First-principles data

| crystal | symmetry | system | theory | remark | result |
|---|---|---|---|---|---|
| α-quartz germania | P3121, trigonal | platinum diffusing interstitially, path: the lowest for long-range travel along one line, charge 0 | r2SCAN | not checked against measurements | migration barrier Em 0.70 eV |
| C-for-Si substitution in the near-interface region of the Al2O3/4H-SiC(0001) stack | - | Al2O3/4H-SiC(0001) (Si-face), interface 1, depth 1.0 Å in the 4H-SiC, coordinated by 3 C + 1 O | HSE06 | one site in one model; one charge is only metastable; includes a wider rearrangement of the stack; this method missed its lab check; includes rebonding | total mass-weighted displacement, +2/0 13.8 amu^½ Å |